Simulation summary

DFT-PBEsol gives Nb7Pt6 in R-3m (constrained to the Nb7Ni6 lattice) a mean nearest-neighbor separation of 2.529 Å and an average distance from the Pt site to its 12 nearest neighbors of 2.658 Å.
CHGNet 0.3.0 (machine-learned potential) gives Ga3NO3 in R-3m (-1% strain applied along the [11-20] axis) an energy relative to the unstrained structure of 0.637 meV per atom and a uniaxial normal stress (compression negative) of -1.849 GPa.
TPSS predicts that a 2D sheet of Sn2GeSe6 (biaxial in-plane strain ε = +6%) has an electron effective mass of 0.37 m_0.
DFT (LDA) predicts that Cd4SSeTe2 in P3m1 (P3m1 order with 40% unlike pairs) (remark: doubtful: it includes the strain energy of another functional's geometry) has a total energy with respect to the P3m1 configuration with 20% unlike-atom pairs of 2.672 meV per atom.
r²SCAN+rVV10 gives CsLiCoF4 in P4/mmm a theoretical band-gap energy of 0.00 eV.
DFT (LDA) gives AlB5N6 in Cm (at 8 GPa) a volume per atom of 6.3 Å^3/atom.
GFN1-xTB (tight binding) predicts that willemite-II silicon nitride (+1% strain applied along the [111] axis) has a theoretical minimum direct energy gap of 4.838 eV. In experiments on unstrained Si3N4 (c (cubic), Fd-3m), the band gap is 4.8 eV.
r²SCAN+rVV10 predicts that B3 aluminum antimonide (under biaxial strain of -4.5% in the (001) plane) has a theoretical band-gap energy of 1.00 eV. In experiments on unstrained AlSb (F-43m), the band gap is 1.58 eV (indirect).
DFT-r2SCAN gives ordered Sc0.4In0.2Al0.4N in C2/m an enthalpy of formation of -1.35 eV per atom.
DFT-r2SCAN predicts that Si11C in Cm has a volume per atom of 18.2 Å^3/atom.
DFT (LDA) gives ordered Ge0.25Si0.75O2 in C2/m (+1.5% (100) biaxial strain, out-of-plane dimension fixed) a theoretical minimum direct energy gap of 3.247 eV.
rev-vdW-DF2 predicts that AuAlH4 in Cmmm has an enthalpy of formation of 0.23 eV per atom.